Simulation summary

r²SCAN on HSE06 geometries predicts that the O-H pair (O_i–H_i) in α-Al2O3 (charge 0, spin 1/2, about C1 symmetry, nucleus: O with 4 Al at 1.84 to 2.00 Å, 2.18 Å from the atom with the most spin) (remark: this charge is never the stable one; in a test radical the isotropic part was over 25% off the all-electron value) has an isotropic part of the ¹⁷O hyperfine tensor of -30.1 MHz and a uniaxial hyperfine constant b of the oxygen-17 nucleus (A∥ = a + 2b) of -9.04 MHz.
transition-state theory on r²SCAN+rVV10 gives the reaction MoO2Br* + H2 → MoHO2* + HBr on a-Si3N4 (4.3 NH2/nm², 4.3 NH/nm²) after the reaction N-H* + MoO2Br2 → N-MoO2Br* + HBr (1.16 nm² cell, gas at 10 Pa) (remark: not checked against measurements; its edge-sharing tetrahedra may be unusually reactive; one patch of a glass that a learned potential made; the precursor's own reaction is doubtful; the slab has a lower form) an Arrhenius Ea of the reaction from the adsorbed state at 250 °C of 1.16 eV, a log10(ν / s⁻¹) of the reaction out of the adsorbed state at 250 °C of 9.9, a lg(k/s⁻¹) for the reaction starting from the adsorbed state, 250 °C of -1.3 and a decadic logarithm of the reaction probability per incident molecule at 250 °C of -14.2.
HSE06 on r²SCAN geometries gives an O atom (bonded to 2 In and 1 Zn; 3.94 Å from the defect) at an O vacancy (charge +2; the missing O was bonded to 2 In and 1 Zn; nearest metals In at 1.9 Å, In at 2.3 Å, Zn at 2.4 Å, Ga at 3.4 Å and Ga at 3.5 Å) in amorphous InGaZnO4 (remark: such values missed their lab check; a learned potential made the glass; includes a lasting rearrangement of the glass) a nuclear quadrupole coupling constant C_Q of ¹⁷O of 4.09 MHz.
HSE06 hybrid DFT gives the As-Al pair (As_Si–Al_Si) in alpha-quartz SiO2 (#154) (charge -1, spin 1/2, about C1 symmetry, nucleus: Si with 4 O at 1.61 to 1.62 Å, 3.12 Å from the atom with the most spin) (remark: this charge is never the stable one) a spin density integrated over the atom's Voronoi cell of 0.004 electrons, a net p-electron spin within the atom's projector augmented-wave sphere of 0.001 electrons and an integrated d spin density inside the atomic PAW sphere of 0.003 electrons.
scalar-relativistic MP2 gives a single gas-phase pair of neutral Zr and Ag atoms (lowest electronic state found, head-on collision, by centre-of-mass energy) (remark: not checked against measurements) a distance of closest approach r0 at E = 1 eV of 2.024 Å, a distance of closest approach r0 at E = 3 eV of 1.891 Å, a distance of closest approach r0 at E = 10 eV of 1.666 Å, a distance of closest approach r0 at E = 30 eV of 1.425 Å, a distance of closest approach r0 at E = 100 eV of 1.152 Å and a distance of closest approach r0 at E = 300 eV of 0.919 Å.
HISS predicts that the vacancy-vacancy pair (V_Si–V_Si) in 4H-SiC (on the quasi-cubic site of Si and the quasi-cubic site of Si, net spin 3 μB at charge -1 and 4 μB at charge -2) (remark: the same atoms are lower as another defect; the spin is unsure; the pair isn't bound at some charges; one vibration describes it poorly; such values missed their lab check) has a S (q = -1, from the q = -2 geometry) of 2.7, an effective phonon energy at charge -1, -1/-2 configuration coordinate of 43 meV and an effective phonon energy at charge -2, -1/-2 configuration coordinate of 45 meV.
CCSD(T)//ωB97X-D3(BJ) gives the gas-phase dissociative ionization e⁻ + SiF3(SMe) → SiF2(SMe) + F⁺ + 2 e⁻ (remark: not checked against measurements) a reaction threshold energy from thermochemistry at 0 K of 24.25 eV.
binary-encounter-Bethe (BEB) theory on Hartree-Fock orbitals with an ωB97M-V threshold gives gaseous Ga(O)Me (name: methyloxogallium) (remark: not checked against measurements) a peak electron-impact total ionization cross section (TICS) of 7.76 Å² and a position of the maximum in the electron ionisation cross-section of 80 eV.
transition-state theory on HSE06-D3(BJ)//r²SCAN+rVV10 predicts that the reaction O-MoO2Cl* + H2O → O-MoO2(OH)* + HCl (co-reactant's ligand exchange; following O-H* + MoO2Cl2 → O-MoO2Cl* + HCl; the grafted Mo is bonded to two O of the surface) on hydroxylated monoclinic HfO2(-111), with 2.3 terminal OH and 2.3 bridging OH per nm² (1.31 nm² cell) (remark: r2SCAN+rVV10 missed its lab check on barriers; a higher saddle may lie on the way; the barrier may be largely the molecule's release from another site) has a log rate (base 10, s⁻¹ per free site) with the gas at 1 Torr as the initial state, at 400 °C of -0.4, a log10 of the rate coefficient in s⁻¹ for crossing the barrier out of the adsorbed state at 100 °C of -9.1, a log10 of the rate coefficient in s⁻¹ for crossing the barrier out of the adsorbed state at 200 °C of -4.3, a log10 of the rate coefficient in s⁻¹ for crossing the barrier out of the adsorbed state at 300 °C of -1.2 and a log10 of the rate coefficient in s⁻¹ for crossing the barrier out of the adsorbed state at 400 °C of 0.9.
r2SCAN meta-GGA predicts that a Ga atom (bonded to 4 O; 3.20 Å from the defect) at interstitial H (charge -1; as a hydroxyl; nearest metals In at 2.6 Å, In at 2.6 Å, In at 3.2 Å, Ga at 3.2 Å and In at 3.3 Å) in amorphous In-Ga oxide (In:Ga = 3:1) (remark: not checked against measurements; a learned potential made the glass; it may ionize in a larger cell; metals trap two of the electrons, and in HSE06 such forms are almost never as stable as charge +1; without the cell's charged background, about 0.2 eV higher per unit of positive charge; with the core hole its sign may differ) has an initial-state Ga 1s binding energy relative to the average for gallium in the defect-free film of -0.17 eV and a Ga 1s binding energy shift in the initial-state approximation, relative to the same atom without the defect of 0.10 eV.
r2SCAN meta-GGA gives an H atom (neighbours Zn at 1.80 Å (which has 3 O), Zn at 1.81 Å (4 O); nearest O at 2.33 and 2.49 Å) at an O vacancy holding two H (charge +1; as two H on metals; the missing O was bonded to 1 In and 3 Zn; nearest metals In at 1.9 Å, Zn at 2.1 Å, Zn at 2.2 Å, Zn at 2.4 Å and In at 3.3 Å) in amorphous oxide of In and Zn in the atomic ratio 1:3 (remark: a learned potential made the glass; the structure isn't a minimum in HSE06; this form is never the stable one in HSE06) an integrated s spin density within the atom's PAW sphere of 0.172 electrons.
HSE06 ΔSCF on r²SCAN+rVV10 geometries gives a C atom (in CH3; bonded to 3 H, and to Si of the surface) of reacted ZnMe2 (split into CH3Zn (on Si) and CH3 (on Si)) on Si(100)-(2×1) with the dangling bond of every dimer atom saturated by one H (coverage 0.85 per nm²) (remark: not checked against measurements; other products may be lower) a core-level C 1s binding-energy shift (relative to C bonded to 3 H and Zn in gaseous ZnMe2) of -0.53 eV.
RPBE//r²SCAN+rVV10 predicts that the etch step SF6(g) → 3 F (each on 1 W) + SF3 (near the surface, with no covalent bond to it), where the SF3 is held as a cation (SF6 breaking its S-F bond) on bare WC(0001), ending in W (0.88 nm² cell) (remark: not checked against measurements) has an activation energy Ea, referenced to the adsorbed state of 0.37 eV, an ETS relative to the separated reactants of 0.54 eV, a reverse activation barrier, Ea,rev of 3.74 eV and an overall barrier (largest rise from any state to a later one) of 0.54 eV.
ωB97M-V//ωB97X-D3(BJ) predicts that the gas-phase dissociative ionization e⁻ + AlMe2(OCH2CF3) → AlMe(OCH2CF3) + CH3⁺ + 2 e⁻ (remark: not checked against measurements) has a reaction threshold energy from thermochemistry at 0 K of 13.40 eV.
HSE06 on r²SCAN geometries gives an O atom (bonded to 1 In and 2 Zn; 3.48 Å from the defect) at an O vacancy (charge 0; the missing O was bonded to 1 In, 1 Ga and 1 Zn; nearest metals Ga at 1.4 Å, In at 1.8 Å, Zn at 2.5 Å, In at 3.5 Å and In at 3.5 Å) in amorphous In-Ga-Zn oxide (In:Ga:Zn = 1:1:4) (remark: such values missed their lab check; a learned potential made the glass) a nuclear quadrupole coupling constant C_Q of ¹⁷O of 4.25 MHz.
HSE06 hybrid DFT gives beta1-AlCu3 (#225) (r2SCAN structure) (remark: the lattice has imaginary phonons at 295 K in one or more functionals) an average carrier speed at the Fermi level of 15.1 ×10⁵ m/s.
PBEsol (partly with r²SCAN force constants) + T-matrix and Boltzmann transport predicts that a Ti-for-Sn substitution (Ti_Sn) in rutile SnO2 (#136) (neutral, averaged over directions) (remark: the same calculation in r2SCAN missed its lab check) has a defect concentration at which κ_latt(300 K) is 10% below its defect-free value of 9.6e+19 per cm³.
transition-state theory on HSE06-D3(BJ)//r²SCAN+rVV10 gives the reaction [C4H9S]* + MoCl5 → Cl* + [C4H9S]MoCl4 at a full inhibitor layer of butanethiol (bound by BuSH + OH* → C4H9S* + H2O; 4.1 per nm²) on amorphous MoO3 with 4.1 OH/nm² (model of the native oxide on Mo) (1.46 nm² cell, gas at 10 Pa) (remark: not checked against measurements; a lower path may exist; from a constrained structure, not a true saddle; one patch of a glass that a learned potential made; with estimated vibrations) an Arrhenius Ea of the reaction from the adsorbed state at 400 °C of 1.78 eV, a lg(k/s⁻¹) for the reaction starting from the adsorbed state, 400 °C of -0.9 and a decadic logarithm of the reaction probability per incident molecule at 400 °C of -11.8.
DFT (PBEsol) predicts that cation-deficient wurtzite AlN with 2.08% of cation sites vacant to compensate Zr on 6.25% of cation sites ((0001) film at 0% biaxial strain, one quasi-random Al44Zr3N48 cell) (remark: the same calculation in r2SCAN+rVV10 missed its lab check) has a thickness-mode electromechanical coupling coefficient kt² of 13.0 %.
DFT (PBEsol) predicts that layered hexagonal (held flat) AlN with Mg on 25% of the cation sites and Ta on 12.5% of the cation sites (clamped to the wurtzite phase's (0001) plane at -1% biaxial strain, one quasi-random Al30Mg12Ta6N48 cell) (remark: not checked against measurements) has a cell parameter a of 3.194 Å and a unit-cell dimension along the c axis of 4.508 Å.
PBE0-D3(BJ) on r²SCAN+rVV10 geometries predicts that one Kr atom in amorphous sp²-bonded BN (at one cell's lowest site, centred 3.13 Å from the nearest atom of the undisturbed glass, closest contact Kr to B 3.16 Å) (remark: not checked against measurements; the glass is a bond-switching model) has an E_sol (vs. free gas, < 0 if bound) of -0.21 eV.
DFT-LDA predicts that polar orthorhombic ZrO2 (space group 29) with a cation-site Ti fraction of 18.8% (stress-free, one quasi-random Zr26Ti6O64 cell) (remark: not checked against measurements) has a cell parameter a of 5.174 Å, a unit-cell edge b of 4.950 Å and a unit-cell dimension along the c axis of 4.981 Å.
transition-state theory on CCSD(T)//ωB97M-V gives the gas-phase reaction InH2(iPr) → InH + C3H8 (remark: not checked against measurements; a structure keeps a stray imaginary mode; a lower saddle may have been missed) a base-10 logarithm of the high-pressure limiting rate constant (in s⁻¹) at 200 °C of -10.5, a base-10 logarithm of the high-pressure limiting rate constant (in s⁻¹) at 300 °C of -6.3 and a base-10 logarithm of the high-pressure limiting rate constant (in s⁻¹) at 400 °C of -3.4.
r²SCAN-D4//ωB97X-D3(BJ) gives the gas-phase dissociative electron attachment e⁻ + WOF4(OMe2) → WOF4⁻ + Me2O (remark: not checked against measurements) a reaction threshold energy from thermochemistry at 0 K of -1.17 eV.